DFT results

When ScInN2 in C2/m is calculated with GGA-PBE, the shortest distance between two atoms is 2.248 Å.
When hexagonal MoP(11-20) in P-6m2, #187 (4.9 Å slab) is calculated with GGA-PBE, the work function is 4.7 eV.
In the lab, TiO2 (rutile, P42/mnm) shows an electron affinity of 4 eV (single crystal, derived from Au barrier height, assuming effective mass 9 m0, Au Schottky barrier). We ran GGA-PBEsol on a (001) slab of rutile (TiO<sub>2</sub>) (8.9 Å slab) and found that its electron affinity is 4.0 eV.
We ran PET-MAD-S 1.6 (machine-learned potential) on rhombohedral CaGa<sub>2</sub>Sb<sub>2</sub> in R-3m, #166 and found that its volume is 28 Å³ per atom.
We ran GLLB-SC on Zn2SnGeN4 in Pc and found that its hole mass (harmonic mean over directions) is 0.374 m_e.
We ran RPBE on tetragonal CdZn<sub>2</sub>S<sub>3</sub>(100) in I-4m2, #119 (3.9 Å slab) and found that its ionization potential is 5.9 eV.
We ran PBE+D3(BJ) on a sheet of gray As in R-3m (2 layers) and found that its cleavage energy is 0.8 J/m².
When InGaSSe in Cm is calculated with rev-vdW-DF2, the volume is 26 Å³ per atom.